First-principles data

| compound | case | method | result |
|---|---|---|---|
| reactant complex of the gas-phase abstraction Rh(EtCp)(CO)2 + H → Rh(cyclo[C(CHCH3)CHCHCHCH])(CO)2 + H2 | doublet | ωB97X-D3(BJ) | C-H internuclear distance for the bond broken in going from reactants to products 1.10 Å; Mayer bond order of the C–H bond broken in the reaction 0.94; internuclear distance R(H–H) of the bond created by the reaction 3.25 Å; MBO(H–H) for the bond made in the reaction 0.00 |
| gas-phase abstraction Ir(acac)(CO)2 + F → Ir(CH3C(O)CHC(CH2)O)(CO)2 + HF | acac: acetylacetonate | ωB97X-D3(BJ) | length of the reacting C–H bond in the first reactant 1.10 Å; C–H Mayer bond order in the first reactant (reacting bond) 0.95; Hirshfeld atomic charge on iridium in reactant 1 0.09 e; Hirshfeld charge q(C) at the first reactant's reaction site -0.11 e |
| transition state of the gas-phase abstraction SiH(N(CH3)2)3 + NH2 → SiH(N(CH2)(CH3))(N(CH3)2)2 + NH3 | doublet path | ωB97X-D3(BJ) | breaking C–H bond length 1.23 Å; Mayer bond order (MBO) of the C–H bond being broken 0.69; forming N–H bond length 1.45 Å; forming-bond N-H Mayer BO 0.35 |
| the reactant complex of the gas-phase abstraction MoH2(EtCp)2 + CH3 → MoH2(cyclo[C(CHCH3)CHCHCHCH])(EtCp) + CH4 | doublet | ωB97X-D3(BJ) | C-H internuclear distance for the bond broken in going from reactants to products 1.10 Å; Mayer bond order of the C–H bond broken in the reaction 0.94; C–H distance (bond formed in the reaction) 3.34 Å; Mayer bond index of the C-H bond that the reaction creates 0.00 |
| pre-reaction complex for the gas-phase abstraction reaction Ga(C2H5)3 + NH2 → Ga(CH3CH)(C2H5)2 + NH3 | doublet | ωB97X-D3(BJ) | C-H internuclear distance for the bond broken in going from reactants to products 1.09 Å; Mayer bond order of the C–H bond broken in the reaction 0.95; N–H distance (bond formed in the reaction) 3.22 Å; Mayer bond index of the N-H bond that the reaction creates 0.00 |
| the gas-phase abstraction V(N(CH3)2)4 + CH3 → V(CH3NCH2)(N(CH3)2)3 + CH4 | - | ωB97X-D3(BJ) | length of the new carbon–hydrogen bond in the second reaction product 1.10 Å; MBO(C–H) for the new bond in the second product 1.00; Hirshfeld charge on C in the second product -0.17 e |
| gas-phase abstraction TS for Ga(C2H5)3 + O → Ga(C2H4)(C2H5)2 + OH | triplet path | ωB97X-D3(BJ) | breaking C–H bond length 1.26 Å; Mayer bond order (MBO) of the C–H bond being broken 0.65; forming O–H bond length 1.31 Å; forming-bond O-H Mayer BO 0.35 |
| reactant complex of the gas-phase abstraction Cu(dmap)2 + CH3 → Cu(CH3N(CH3)CHCH(CH3)O)(dmap) + CH4 | singlet; dmap: 1-dimethylamino-2-propoxide | ωB97X-D3(BJ) | C-H internuclear distance for the bond broken in going from reactants to products 1.10 Å; Mayer bond order of the C–H bond broken in the reaction 0.90; C–H distance (bond formed in the reaction) 2.59 Å; Mayer bond index of the C-H bond that the reaction creates 0.00 |
| reactant complex of the gas-phase abstraction Nb((CH3)3CN)(N(CH3)2)3 + OH → Nb((CH3)3CN)(CH3NCH2)(N(CH3)2)2 + H2O | doublet | ωB97X-D3(BJ) | C-H internuclear distance for the bond broken in going from reactants to products 1.10 Å; Mayer bond order of the C–H bond broken in the reaction 0.95; O–H distance (bond formed in the reaction) 2.26 Å; Mayer bond index of the O-H bond that the reaction creates 0.00 |
| transition state of the gas-phase abstraction Ti(N(CH3)2)2Cl2 + O → Ti(CH3NCH2)(N(CH3)2)Cl2 + OH | triplet path | ωB97X-D3(BJ) | breaking C–H bond length 1.41 Å; Mayer bond order (MBO) of the C–H bond being broken 0.50; forming O–H bond length 1.26 Å; forming-bond O-H Mayer BO 0.39 |
| an intermediate of the gas-phase oxidative addition Rh(EtCp)(CO) + CH4 → RhH(EtCp)(CH3)(CO) | singlet, with both the old and the new bonds | ωB97X-D3(BJ) | C-H internuclear distance for the bond broken in going from reactants to products 1.14 Å; Mayer bond order of the C–H bond broken in the reaction 0.82; Rh–C distance (bond formed in the reaction) 2.48 Å; Mayer bond index of the Rh-C bond that the reaction creates 0.25; Rh–H distance (bond formed in the reaction) 1.88 Å; Mayer bond index of the Rh-H bond that the reaction creates 0.20 |
| reactant complex of the gas-phase abstraction Al(CH3CH(CH3)O)(CH3)2 + O → Al(CH3CH(CH3)O)(CH2)(CH3) + OH | triplet | ωB97X-D3(BJ) | C-H internuclear distance for the bond broken in going from reactants to products 1.09 Å; Mayer bond order of the C–H bond broken in the reaction 0.95; O–H distance (bond formed in the reaction) 3.02 Å; Mayer bond index of the O-H bond that the reaction creates 0.00 |
| the gas-phase abstraction Sn(CH3)4 + Cl → Sn(CH2)(CH3)3 + HCl | - | ωB97X-D3(BJ) | length of the reacting C–H bond in the first reactant 1.10 Å; C–H Mayer bond order in the first reactant (reacting bond) 0.95; Hirshfeld atomic charge on tin in reactant 1 0.52 e; Hirshfeld charge q(C) at the first reactant's reaction site -0.26 e |